r2SCAN predicts that $\mathrm{O_{i}}$ in ordered Hf$_{0.5}$Zr$_{0.5}$O$_{2}$ (Pc) (spin magnetic moments of 0 and 1 μB in charge states 0 and -1, respectively) (remark: a lower electronic state was found; one charge is never the lowest (negative U); such values missed their lab check) has a relaxation energy (charge 0, from the geometry of charge -1) of 2.11 eV, a Huang Rhys factor (charge 0, from the geometry of charge -1) of 37, an effective phonon energy (charge 0, along the 0/-1 configuration coordinate) of 54 meV and an effective phonon energy (charge -1, along the 0/-1 configuration coordinate) of 40 meV. DD-r2SCAN gives the ($\mathrm{Hf_{Si}}$–$\mathrm{v_{N}}$) defect complex in β-silicon nitride (3-fold Si-coordinated N site, mean distance 1.73 Å, total magnetic moment 0 μB for q = +1 and 1 μB for q = 0) (remark: such values missed their lab check) a relaxation energy (charge +1, from the geometry of charge 0) of 0.88 eV, a Huang Rhys factor (charge +1, from the geometry of charge 0) of 21, an effective phonon energy (charge +1, along the +1/0 configuration coordinate) of 34 meV, a relaxation energy (charge 0, from the geometry of charge +1) of 0.93 eV, a Huang Rhys factor (charge 0, from the geometry of charge +1) of 21 and an effective phonon energy (charge 0, along the +1/0 configuration coordinate) of 36 meV. HSE06 gives the ($\mathrm{Ga_{Al}}$–$\mathrm{v_{N}}$) defect complex in 2H-aluminum nitride (total magnetization (μB): 1 for q = 0, 0 for q = -1, metastable minimum for q = 0) (remark: such values missed their lab check) a relaxation energy (charge 0, from the geometry of charge -1) of 0.80 eV, a Huang Rhys factor (charge 0, from the geometry of charge -1) of 15, an effective phonon energy (charge 0, along the 0/-1 configuration coordinate) of 44 meV, a relaxation energy (charge -1, from the geometry of charge 0) of 0.77 eV, a Huang Rhys factor (charge -1, from the geometry of charge 0) of 14 and an effective phonon energy (charge -1, along the 0/-1 configuration coordinate) of 46 meV. HISS predicts that Sn on Y's site in cubic Y2O3 (Ia-3) (on the Y site with 6 O neighbours at a mean 2.28 Å, net spin 0 μB at charge +1 and 1 μB at charge 0) (remark: one charge is never the lowest (negative U); such values missed their lab check) has a relaxation energy (charge +1, from the geometry of charge 0) of 1.73 eV, a Huang Rhys factor (charge +1, from the geometry of charge 0) of 29, an effective phonon energy (charge +1, along the +1/0 configuration coordinate) of 58 meV and an effective phonon energy (charge 0, along the +1/0 configuration coordinate) of 45 meV. DD-r2SCAN gives the ($\mathrm{Zr_{Si}}$–$\mathrm{v_{O}}$) defect complex in alpha-quartz silicon dioxide (spin magnetic moments of 1 and 0 μB in charge states +1 and 0, respectively) (remark: one charge is never the lowest (negative U); such values missed their lab check) a relaxation energy (charge +1, from the geometry of charge 0) of 1.53 eV, a Huang Rhys factor (charge +1, from the geometry of charge 0) of 35, an effective phonon energy (charge +1, along the +1/0 configuration coordinate) of 37 meV, a relaxation energy (charge 0, from the geometry of charge +1) of 1.66 eV, a Huang Rhys factor (charge 0, from the geometry of charge +1) of 32 and an effective phonon energy (charge 0, along the +1/0 configuration coordinate) of 46 meV. DD-r2SCAN gives N on Si's site next to interstitial Ni in diamond cubic Si (Fd-3m) (net spin 0 μB at charge +1 and 1 μB at charge 0, in a metastable form at charge 0) (remark: such values missed their lab check) a relaxation energy (charge +1, from the geometry of charge 0) of 0.27 eV, a Huang Rhys factor (charge +1, from the geometry of charge 0) of 16, an effective phonon energy (charge +1, along the +1/0 configuration coordinate) of 16 meV, a relaxation energy (charge 0, from the geometry of charge +1) of 0.20 eV, a Huang Rhys factor (charge 0, from the geometry of charge +1) of 13 and an effective phonon energy (charge 0, along the +1/0 configuration coordinate) of 16 meV. DD-r2SCAN gives $\mathrm{Os_{In}}$ in zincblende indium(III) phosphide (F$\bar{4}$3m) (spin magnetic moments of 0 and 1 μB in charge states +1 and 0, respectively) (remark: such values missed their lab check) a relaxation energy (charge +1, from the geometry of charge 0) of 0.17 eV, a Huang Rhys factor (charge +1, from the geometry of charge 0) of 10, an effective phonon energy (charge +1, along the +1/0 configuration coordinate) of 15 meV, a relaxation energy (charge 0, from the geometry of charge +1) of 0.17 eV, a Huang Rhys factor (charge 0, from the geometry of charge +1) of 10 and an effective phonon energy (charge 0, along the +1/0 configuration coordinate) of 15 meV. HISS gives $\mathrm{B_{C}}$ in 3C-silicon carbide (spin magnetic moments of 2 and 1 μB in charge states +1 and 0, respectively) (remark: such values missed their lab check) a relaxation energy (charge +1, from the geometry of charge 0) of 0.40 eV, a Huang Rhys factor (charge +1, from the geometry of charge 0) of 6.1, an effective phonon energy (charge +1, along the +1/0 configuration coordinate) of 59 meV, a relaxation energy (charge 0, from the geometry of charge +1) of 0.51 eV, a Huang Rhys factor (charge 0, from the geometry of charge +1) of 6.8 and an effective phonon energy (charge 0, along the +1/0 configuration coordinate) of 70 meV. HISS predicts that the ($\mathrm{Si_{Hf}}$–$\mathrm{v_{O}}$) defect complex in monoclinic hafnia (3-fold Hf-coordinated O site, mean distance 2.08 Å, total magnetic moment 0 μB for q = +2 and 1 μB for q = +1) (remark: one charge is never the lowest (negative U); such values missed their lab check) has a relaxation energy (charge +2, from the geometry of charge +1) of 1.54 eV, a Huang Rhys factor (charge +2, from the geometry of charge +1) of 62, an effective phonon energy (charge +2, along the +2/+1 configuration coordinate) of 22 meV, a relaxation energy (charge +1, from the geometry of charge +2) of 1.40 eV, a Huang Rhys factor (charge +1, from the geometry of charge +2) of 55 and an effective phonon energy (charge +1, along the +2/+1 configuration coordinate) of 22 meV. HISS predicts that B on Ga's site next to Fe on Ga's site in wurtzite GaN (P63mc) (net spin 4 μB at charge +1 and 5 μB at charge 0) (remark: may be a broken-symmetry spin state; from an extrapolated curve; such values missed their lab check) has a relaxation energy (charge +1, from the geometry of charge 0) of 1.44 eV and a Huang Rhys factor (charge +1, from the geometry of charge 0) of 36. DD-r2SCAN predicts that the ($\mathrm{O_{As}}$–$\mathrm{v_{As}}$) defect complex in zincblende gallium(III) arsenide (spin magnetic moments of 0 and 1 μB in charge states 0 and -1, respectively) (remark: one charge is never the lowest (negative U); the same atoms are lower as another defect; such values missed their lab check) has a relaxation energy (charge 0, from the geometry of charge -1) of 0.36 eV, a Huang Rhys factor (charge 0, from the geometry of charge -1) of 28, an effective phonon energy (charge 0, along the 0/-1 configuration coordinate) of 13 meV, a relaxation energy (charge -1, from the geometry of charge 0) of 0.35 eV, a Huang Rhys factor (charge -1, from the geometry of charge 0) of 25 and an effective phonon energy (charge -1, along the 0/-1 configuration coordinate) of 13 meV. HISS gives $\mathrm{C_{O}}$ in alpha-aluminum oxide (R$\bar{3}$c) (total magnetization (μB): 1 for q = -1, 0 for q = -2, metastable minimum for q = -2) (remark: such values missed their lab check) a relaxation energy (charge -1, from the geometry of charge -2) of 1.40 eV, a Huang Rhys factor (charge -1, from the geometry of charge -2) of 18, an effective phonon energy (charge -1, along the -1/-2 configuration coordinate) of 70 meV, a relaxation energy (charge -2, from the geometry of charge -1) of 1.37 eV, a Huang Rhys factor (charge -2, from the geometry of charge -1) of 18 and an effective phonon energy (charge -2, along the -1/-2 configuration coordinate) of 69 meV. DD-r2SCAN gives $\mathrm{Co_{Si}}$ in sinoite (disilicon dinitride oxide) (spin magnetic moments of 6 and 5 μB in charge states +1 and 0, respectively) (remark: such values missed their lab check) a relaxation energy (charge +1, from the geometry of charge 0) of 0.98 eV, a Huang Rhys factor (charge +1, from the geometry of charge 0) of 20, an effective phonon energy (charge +1, along the +1/0 configuration coordinate) of 40 meV, a relaxation energy (charge 0, from the geometry of charge +1) of 0.85 eV, a Huang Rhys factor (charge 0, from the geometry of charge +1) of 15 and an effective phonon energy (charge 0, along the +1/0 configuration coordinate) of 45 meV. HSE06 gives $\mathrm{C_{O}}$ in cassiterite (stannic oxide) (total magnetization (μB): 1 for q = +5, 0 for q = +4, metastable minimum for q = +4) (remark: it has rearranged away from the named sites; one charge is never the lowest (negative U); the same atoms are lower as another defect; an unsure charge correction; such values missed their lab check) a relaxation energy (charge +5, from the geometry of charge +4) of 1.00 eV, a Huang Rhys factor (charge +5, from the geometry of charge +4) of 50, an effective phonon energy (charge +5, along the +5/+4 configuration coordinate) of 15 meV and an effective phonon energy (charge +4, along the +5/+4 configuration coordinate) of 17 meV. HSE06 gives $\mathrm{Ni_{Zr}}$ in baddeleyite (zirconium dioxide) (total magnetization (μB): 2 for q = +2, 1 for q = +1, metastable minimum for q = +1) (remark: the same atoms are lower as another defect; such values missed their lab check) a relaxation energy (charge +2, from the geometry of charge +1) of 0.87 eV, a Huang Rhys factor (charge +2, from the geometry of charge +1) of 22, an effective phonon energy (charge +2, along the +2/+1 configuration coordinate) of 31 meV, a relaxation energy (charge +1, from the geometry of charge +2) of 0.96 eV, a Huang Rhys factor (charge +1, from the geometry of charge +2) of 23 and an effective phonon energy (charge +1, along the +2/+1 configuration coordinate) of 35 meV. HISS predicts that $\mathrm{Au_{In}}$ in bixbyite indium(III) oxide (at the In site with 6 O neighbors (average distance 2.19 Å), spin moment 1 μB in the +1 charge state and 0 μB in the 0 charge state, with the +1 charge state in a metastable structure) (remark: one charge is never the lowest (negative U); such values missed their lab check) has a relaxation energy (charge +1, from the geometry of charge 0) of 0.98 eV, a Huang Rhys factor (charge +1, from the geometry of charge 0) of 28, an effective phonon energy (charge +1, along the +1/0 configuration coordinate) of 30 meV, a relaxation energy (charge 0, from the geometry of charge +1) of 1.24 eV, a Huang Rhys factor (charge 0, from the geometry of charge +1) of 39 and an effective phonon energy (charge 0, along the +1/0 configuration coordinate) of 28 meV. HISS predicts that Pd on Ga's site in zinc-blende GaP (F-43m) (net spin 3 μB at charge 0 and 2 μB at charge -1) (remark: the spin is unsure; such values missed their lab check) has a relaxation energy (charge 0, from the geometry of charge -1) of 0.22 eV, a Huang Rhys factor (charge 0, from the geometry of charge -1) of 13, an effective phonon energy (charge 0, along the 0/-1 configuration coordinate) of 16 meV, a relaxation energy (charge -1, from the geometry of charge 0) of 0.20 eV, a Huang Rhys factor (charge -1, from the geometry of charge 0) of 12 and an effective phonon energy (charge -1, along the 0/-1 configuration coordinate) of 16 meV. HISS predicts that $\mathrm{v_{B}}$ in c-boron nitride (spin magnetic moments of 2 and 1 μB in charge states -1 and -2, respectively) (remark: such values missed their lab check) has a relaxation energy (charge -1, from the geometry of charge -2) of 0.59 eV, a Huang Rhys factor (charge -1, from the geometry of charge -2) of 5.2, an effective phonon energy (charge -1, along the -1/-2 configuration coordinate) of 101 meV, a relaxation energy (charge -2, from the geometry of charge -1) of 0.63 eV, a Huang Rhys factor (charge -2, from the geometry of charge -1) of 5.2 and an effective phonon energy (charge -2, along the -1/-2 configuration coordinate) of 113 meV. HSE06 predicts that Hf on In's site next to interstitial O in InGaZnO4 (P2/m) (with its cations ordered, on the In site with 6 O neighbours at a mean 2.19 Å, net spin 1 μB at charge 0 and 0 μB at charge -1) (remark: one charge is never the lowest (negative U); such values missed their lab check) has a relaxation energy (charge 0, from the geometry of charge -1) of 1.35 eV, a Huang Rhys factor (charge 0, from the geometry of charge -1) of 39, an effective phonon energy (charge 0, along the 0/-1 configuration coordinate) of 31 meV, a relaxation energy (charge -1, from the geometry of charge 0) of 1.66 eV, a Huang Rhys factor (charge -1, from the geometry of charge 0) of 51 and an effective phonon energy (charge -1, along the 0/-1 configuration coordinate) of 30 meV. HISS predicts that $\mathrm{Os_{Mg}}$ in rocksalt magnesia (spin magnetic moments of 3 and 2 μB in charge states +3 and +2, respectively) (remark: such values missed their lab check) has a relaxation energy (charge +3, from the geometry of charge +2) of 1.20 eV, a Huang Rhys factor (charge +3, from the geometry of charge +2) of 15, an effective phonon energy (charge +3, along the +3/+2 configuration coordinate) of 79 meV, a relaxation energy (charge +2, from the geometry of charge +3) of 1.21 eV, a Huang Rhys factor (charge +2, from the geometry of charge +3) of 15 and an effective phonon energy (charge +2, along the +3/+2 configuration coordinate) of 76 meV. r2SCAN predicts that P on O's site in beta-Ga2O3 (C2/m) (on the O site with 4 Ga neighbours at a mean 2.01 Å, net spin 0 μB at charge +5 and 1 μB at charge +4) (remark: it has rearranged away from the named sites; the same atoms are lower as another defect; one charge is never the lowest (negative U); an unsure charge correction; from an extrapolated curve; such values missed their lab check) has a relaxation energy (charge +4, from the geometry of charge +5) of 1.61 eV and a Huang Rhys factor (charge +4, from the geometry of charge +5) of 44. HSE06 predicts that the ($\mathrm{Si_{Ge}}$–$\mathrm{v_{Ge}}$) defect complex in α-germanium (total magnetization (μB): 0 for q = 0, 1 for q = -1, metastable minimum for q = -1) (remark: the spin is unsure; the pair isn't bound at some charges; depends on the cell's size; such values missed their lab check) has a relaxation energy (charge 0, from the geometry of charge -1) of 0.05 eV, a Huang Rhys factor (charge 0, from the geometry of charge -1) of 7.1, an effective phonon energy (charge 0, along the 0/-1 configuration coordinate) of 8 meV, a relaxation energy (charge -1, from the geometry of charge 0) of 0.04 eV, a Huang Rhys factor (charge -1, from the geometry of charge 0) of 4.0 and an effective phonon energy (charge -1, along the 0/-1 configuration coordinate) of 9 meV. r2SCAN predicts that $\mathrm{Li_{C}}$ in cubic diamond (carbon) (spin magnetic moments of 2 and 3 μB in charge states +1 and 0, respectively) (remark: the spin is unsure; such values missed their lab check) has a relaxation energy (charge +1, from the geometry of charge 0) of 0.22 eV, a Huang Rhys factor (charge +1, from the geometry of charge 0) of 5.8, an effective phonon energy (charge +1, along the +1/0 configuration coordinate) of 39 meV, a relaxation energy (charge 0, from the geometry of charge +1) of 0.37 eV, a Huang Rhys factor (charge 0, from the geometry of charge +1) of 6.8 and an effective phonon energy (charge 0, along the +1/0 configuration coordinate) of 54 meV. r2SCAN with HSE06 band edges gives Ce on Si's site in zinc-blende GeSi (F-43m) (remark: not converged with the cell's size; a charge may not be stable; unreliable, as a larger cell changes the relaxation energy greatly; not checked against measurements) a relaxation energy (hole capture at charge -1) of 0.24 eV and a mean phonon energy (hole capture at charge -1) of 18 meV. HSE06 gives Ir on Ti's site in rutile TiO2 (P42/mnm) (net spin 1 μB at charge 0 and 0 μB at charge -1) (remark: depends on the cell's size; such values missed their lab check) a relaxation energy (charge 0, from the geometry of charge -1) of 0.67 eV, a Huang Rhys factor (charge 0, from the geometry of charge -1) of 20, an effective phonon energy (charge 0, along the 0/-1 configuration coordinate) of 24 meV, a relaxation energy (charge -1, from the geometry of charge 0) of 0.67 eV, a Huang Rhys factor (charge -1, from the geometry of charge 0) of 20 and an effective phonon energy (charge -1, along the 0/-1 configuration coordinate) of 24 meV. HSE06 predicts that $\mathrm{Al_{Sc}}$ in cubic scandia (Ia$\bar{3}$) (6-fold O-coordinated Sc site, mean distance 2.12 Å, total magnetic moment 0 μB for q = 0 and 1 μB for q = -1) (remark: such values missed their lab check) has a relaxation energy (charge 0, from the geometry of charge -1) of 1.28 eV, a Huang Rhys factor (charge 0, from the geometry of charge -1) of 25, an effective phonon energy (charge 0, along the 0/-1 configuration coordinate) of 45 meV, an effective phonon energy (charge -1, along the 0/-1 configuration coordinate) of 41 meV and an emission width at 0 K (hole capture at charge -1) of 0.63 eV. DD-r2SCAN gives $\mathrm{C_{O}}$ in A-type lanthana (spin magnetic moments of 2 and 1 μB in charge states 0 and -1, respectively) (remark: such values missed their lab check) a relaxation energy (charge 0, from the geometry of charge -1) of 0.75 eV, a Huang Rhys factor (charge 0, from the geometry of charge -1) of 23, an effective phonon energy (charge 0, along the 0/-1 configuration coordinate) of 25 meV, a relaxation energy (charge -1, from the geometry of charge 0) of 0.76 eV, a Huang Rhys factor (charge -1, from the geometry of charge 0) of 23 and an effective phonon energy (charge -1, along the 0/-1 configuration coordinate) of 25 meV. r2SCAN with HSE06 band edges gives $\mathrm{Fe_{B}}$ in zincblende boron phosphide (F$\bar{4}$3m) (remark: unreliable, as a larger cell changes the relaxation energy greatly; this method missed its lab check on levels) a relaxation energy (electron capture at charge +1) of 0.24 eV.